First-principles data

Zn-site-doped ZnO (P63mc, [Ti]/([Ti]+[Zn]) = 2.78%, N_Ti = 1.2×10²¹ cm⁻³), neutral dopants arranged periodically, fixed undoped r2SCAN cell, without spin-orbit interaction by HSE06 on r2SCAN geometries (remark: not checked against measurements) => Fermi energy measured from the bottom of the conduction band in the dopant-free host with as many added electrons and a uniform neutralizing background 1.751 eV
InGaZnO4 (R3m) with H on 2.78% of the O sites (1.4×10²¹ cm⁻³), crystal with Ga and Zn in separate layers, periodic array of neutral dopants, site beside 1 Ga and 3 Zn, at the undoped r2SCAN lattice, site symmetry m, no spin-orbit coupling by LAK on r2SCAN geometries (remark: not checked against measurements) => Fermi energy measured from the bottom of the conduction band in the dopant-free host with as many added electrons and a uniform neutralizing background 1.312 eV
GaN (P63mc) with Sn on 1.39% of the Ga sites (6.1×10²⁰ cm⁻³), periodic array of neutral dopants, at the undoped r2SCAN lattice, no spin-orbit coupling by r²SCAN (remark: not checked against measurements) => εF − εc for rigid undoped-host bands at matched electron concentration 0.968 eV, density of states at the Fermi energy for a rigid-band model of the pristine host with equal electron density 1.3e+21 per eV per cm³
R3m phase of InGaZnO4 with zirconium impurities occupying 6.25% of the gallium lattice sites (7.7×10²⁰ per cm³), gallium and zinc occupying different crystal layers, neutral dopant superlattice, r2SCAN cell parameters of the undoped host, SOC excluded by LAK on r2SCAN geometries (remark: not checked against measurements) => Fermi energy measured from the bottom of the conduction band in the dopant-free host with as many added electrons and a uniform neutralizing background 0.973 eV
W-doped In2O3 (Ia-3, 6.25% of In sites substituted, 1.9×10²¹ cm⁻³), neutral dopant in a periodic supercell, site coordinated by 6 O, undoped r2SCAN lattice parameters, site symmetry 2, without SOC by r²SCAN (remark: not checked against measurements; another form is close in energy, and other methods may prefer it) => Fermi level position above the CBM 1.624 eV
SiGe (F-43m) with Bi on 3.7% of the Si sites (8.7×10²⁰ cm⁻³), ordered alloy, periodic array of neutral dopants, at the undoped r2SCAN lattice, no spin-orbit coupling by LAK on r2SCAN geometries (remark: not checked against measurements; the Fermi level is uncertain) => Fermi level position above the CBM 0.260 eV
heavily doped InGaZnO4 (R3m) in which 1.4×10²¹ hafnium atoms per cm³ replace 11.1% of the gallium atoms, gallium and zinc occupying different crystal layers, neutral dopant superlattice, r2SCAN cell parameters of the undoped host, SOC excluded by LAK on r2SCAN geometries (remark: not checked against measurements) => εF − εc for rigid undoped-host bands at matched electron concentration 1.309 eV, density of states at the Fermi energy for a rigid-band model of the pristine host with equal electron density 2.1e+21 per eV per cm³
Bi-doped 3C-SiC (F-43m) with 3.12% of the C sites substituted (1.5×10²¹ cm⁻³), neutral dopants arranged periodically, fixed undoped r2SCAN cell, without spin-orbit interaction by LAK on r2SCAN geometries (remark: not checked against measurements) => εF − εc for rigid undoped-host bands at matched electron concentration 0.627 eV, density of states at the Fermi energy for a rigid-band model of the pristine host with equal electron density 4e+21 per eV per cm³
β-Ga2O3 (space group C2/m) doped with 9.5×10²⁰ cm⁻³ Sn substituting for 2.5% of the Ga, periodically repeated neutral dopants, site with 6 O neighbors, r2SCAN lattice constants of the pristine host, no SOC by LAK on r2SCAN geometries (remark: not checked against measurements) => εF − εc for rigid undoped-host bands at matched electron concentration 1.024 eV, density of states at the Fermi energy for a rigid-band model of the pristine host with equal electron density 1.7e+21 per eV per cm³
Ge (Fd-3m) with As on 1.85% of the Ge sites (8.1×10²⁰ cm⁻³), periodic array of neutral dopants, at the undoped r2SCAN lattice, no spin-orbit coupling, conduction band edge taken at L by HSE06 on r2SCAN geometries (remark: not checked against measurements; the sampled k-points may miss some valleys) => Fermi energy measured from the bottom of the conduction band in the dopant-free host with as many added electrons and a uniform neutralizing background 0.435 eV
SnO2 (space group P42/mnm) with 3.12% of the Sn atoms replaced by W (8.6×10²⁰ cm⁻³), neutral dopants arranged periodically, fixed undoped r2SCAN cell, without spin-orbit interaction by r²SCAN (remark: not checked against measurements) => εF − εc for rigid undoped-host bands at matched electron concentration 1.115 eV, density of states at the Fermi energy for a rigid-band model of the pristine host with equal electron density 1.5e+21 per eV per cm³
hexagonal ZnO (P63mc) in which Si substitutes for 1.39% of the Zn (dopant concentration 5.9×10²⁰ cm⁻³), neutral dopants arranged periodically, fixed undoped r2SCAN cell, without spin-orbit interaction by LAK on r2SCAN geometries (remark: not checked against measurements) => Fermi level position above the CBM 1.182 eV
Ta-doped SnO2 (P42/mnm, 4.17% of Sn sites substituted, 1.1×10²¹ cm⁻³), neutral dopants arranged periodically, fixed undoped r2SCAN cell, without spin-orbit interaction by TASK on r2SCAN geometries (remark: not checked against measurements) => εF − εc for rigid undoped-host bands at matched electron concentration 1.210 eV, density of states at the Fermi energy for a rigid-band model of the pristine host with equal electron density 1.8e+21 per eV per cm³
Zn-site-doped ZnO (P63mc, [Lu]/([Lu]+[Zn]) = 6.25%, N_Lu = 2.6×10²¹ cm⁻³), neutral dopants arranged periodically, fixed undoped r2SCAN cell, without spin-orbit interaction by LAK on r2SCAN geometries (remark: not checked against measurements) => Fermi level position above the CBM 1.705 eV
P-4m2 Si3Ge containing P_Ge substitutional defects at 3.8×10²⁰ cm⁻³ (3.12% of all Ge sites), ordered alloy, neutral dopants in a periodic supercell, undoped r2SCAN lattice parameters, without SOC by r²SCAN (remark: not checked against measurements) => εF − εc for rigid undoped-host bands at matched electron concentration 0.299 eV, density of states at the Fermi energy for a rigid-band model of the pristine host with equal electron density 3.1e+21 per eV per cm³
heavily doped InGaZnO4 (R3m) in which 3.1×10²¹ hafnium atoms per cm³ replace 25% of the gallium atoms, gallium and zinc occupying different crystal layers, neutral dopant superlattice, r2SCAN cell parameters of the undoped host, SOC excluded by TASK on r2SCAN geometries (remark: not checked against measurements) => Fermi energy measured from the bottom of the conduction band in the dopant-free host with as many added electrons and a uniform neutralizing background 1.933 eV
GaN (P63mc) with Te on 2.08% of the N sites (9.2×10²⁰ cm⁻³), periodic array of neutral dopants, at the undoped r2SCAN lattice, no spin-orbit coupling by TASK on r2SCAN geometries (remark: not checked against measurements) => Fermi level position above the CBM 1.115 eV
β-Ga2O3 (space group C2/m) doped with 6.3×10²⁰ cm⁻³ Ta substituting for 1.67% of the Ga, periodically repeated neutral dopants, site with 6 O neighbors, r2SCAN lattice constants of the pristine host, no SOC by r²SCAN (remark: not checked against measurements) => Fermi energy measured from the bottom of the conduction band in the dopant-free host with as many added electrons and a uniform neutralizing background 0.840 eV
β-Ga2O3:Sn (C2/m) with [Sn] = 3.2×10²¹ cm⁻³ (8.33% of the Ga sites), ordered array of neutral impurities, 6 nearest-neighbor O, pure host's r2SCAN lattice, local symmetry Cs, spin-orbit coupling neglected by TASK on r2SCAN geometries (remark: not checked against measurements; the Fermi level is uncertain) => Fermi level position above the CBM 1.737 eV
Si (Fd-3m) substitutionally doped with 1.5×10²¹ cm⁻³ Te (3.12 at.%), neutral dopants arranged periodically, fixed undoped r2SCAN cell, without spin-orbit interaction by r²SCAN (remark: not checked against measurements) => εF − εc for rigid undoped-host bands at matched electron concentration 0.520 eV, density of states at the Fermi energy for a rigid-band model of the pristine host with equal electron density 1e+22 per eV per cm³
Ge (Fd-3m) with Bi on 3.12% of the Ge sites (1.4×10²¹ cm⁻³), periodic array of neutral dopants, at the undoped r2SCAN lattice, no spin-orbit coupling, conduction band edge taken at L by HSE06 on r2SCAN geometries (remark: not checked against measurements; the sampled k-points may miss some valleys) => Fermi energy measured from the bottom of the conduction band in the dopant-free host with as many added electrons and a uniform neutralizing background 0.501 eV
InAs (F-43m) with Si on 3.12% of the In sites (5.6×10²⁰ cm⁻³), periodic array of neutral dopants, at the undoped r2SCAN+rVV10 lattice, no spin-orbit coupling by TASK on r2SCAN geometries (remark: not checked against measurements; the Fermi level is uncertain; the sampled k-points may miss some valleys) => Fermi level position above the CBM 1.256 eV
InAs (F-43m) with Te on 3.7% of the As sites (6.6×10²⁰ cm⁻³), periodic array of neutral dopants, at the undoped r2SCAN+rVV10 lattice, no spin-orbit coupling by HSE06 on r2SCAN geometries (remark: not checked against measurements; the sampled k-points may miss some valleys) => Fermi level position above the CBM 1.379 eV
As-doped Si3Ge (P-4m2, 2.08% of Si sites substituted, 7.5×10²⁰ cm⁻³), ordered alloy, periodic array of neutral dopants, site beside 2 Si and 2 Ge, at the undoped r2SCAN lattice, site symmetry mm2, no spin-orbit coupling by r²SCAN (remark: not checked against measurements; another form is close in energy, and other methods may prefer it) => εF − εc for rigid undoped-host bands at matched electron concentration 0.403 eV, density of states at the Fermi energy for a rigid-band model of the pristine host with equal electron density 4.2e+21 per eV per cm³
Ga-site-doped GaN (P63mc, [Sn]/([Sn]+[Ga]) = 2.78%, N_Sn = 1.2×10²¹ cm⁻³), neutral dopants arranged periodically, fixed undoped r2SCAN cell, without spin-orbit interaction by LAK on r2SCAN geometries (remark: not checked against measurements) => Fermi energy measured from the bottom of the conduction band in the dopant-free host with as many added electrons and a uniform neutralizing background 1.304 eV
Fd-3m Ge_(1−x)As_x with x = 0.781% (3.4×10²⁰ substitutional As atoms per cm³), periodically repeated neutral dopants, lattice constants fixed at the undoped r2SCAN values, no SOC, L-point conduction band edge by TASK on r2SCAN geometries (remark: not checked against measurements; the sampled k-points may miss some valleys) => Fermi energy measured from the bottom of the conduction band in the dopant-free host with as many added electrons and a uniform neutralizing background 0.276 eV
Se-doped InAs (F-43m, 2.8×10²⁰ cm⁻³, 1.56% of As sites substituted), periodic doping, neutral charge state, lattice vectors held at pristine r2SCAN+rVV10 values, SOC off by r²SCAN (remark: not checked against measurements) => εF − εc for rigid undoped-host bands at matched electron concentration 1.201 eV, density of states at the Fermi energy for a rigid-band model of the pristine host with equal electron density 1.8e+21 per eV per cm³
Sn-doped InP (F-43m, 7.3×10²⁰ cm⁻³, 3.7% of In sites substituted), periodic doping, neutral charge state, lattice vectors held at pristine r2SCAN+rVV10 values, SOC off by r²SCAN (remark: not checked against measurements; the Fermi level is uncertain; the sampled k-points may miss some valleys) => Fermi level position above the CBM 1.021 eV
O-site-doped ZnO (P63mc, [H]/([H]+[O]) = 2.78%, N_H = 1.2×10²¹ cm⁻³), periodic dopant array, charge state q = 0, cell fixed to the undoped r2SCAN lattice, local symmetry 3m, no SOC by r²SCAN (remark: not checked against measurements; another form is close in energy, and other methods may prefer it) => Fermi energy measured from the bottom of the conduction band in the dopant-free host with as many added electrons and a uniform neutralizing background 1.222 eV
β-Ga2O3:Ta (C2/m) with [Ta] = 1.6×10²¹ cm⁻³ (4.17% of the Ga sites), periodically repeated neutral dopants, site with 6 O neighbors, r2SCAN lattice constants of the pristine host, no SOC by r²SCAN (remark: not checked against measurements) => εF − εc for rigid undoped-host bands at matched electron concentration 1.358 eV, density of states at the Fermi energy for a rigid-band model of the pristine host with equal electron density 2.3e+21 per eV per cm³
Zr-doped In2O3 (Ia-3, 6.25% of In sites substituted, 1.9×10²¹ cm⁻³), neutral dopant in a periodic supercell, site coordinated by 6 O, undoped r2SCAN lattice parameters, site symmetry 2, without SOC by TASK on r2SCAN geometries (remark: not checked against measurements; another form is close in energy, and other methods may prefer it) => εF − εc for rigid undoped-host bands at matched electron concentration 1.593 eV, density of states at the Fermi energy for a rigid-band model of the pristine host with equal electron density 2.4e+21 per eV per cm³
InP (F-43m) with Te on 6.25% of the P sites (1.2×10²¹ cm⁻³), periodic array of neutral dopants, at the undoped r2SCAN+rVV10 lattice, no spin-orbit coupling by HSE06 on r2SCAN geometries (remark: not checked against measurements) => εF − εc for rigid undoped-host bands at matched electron concentration 1.088 eV, density of states at the Fermi energy for a rigid-band model of the pristine host with equal electron density 7.3e+21 per eV per cm³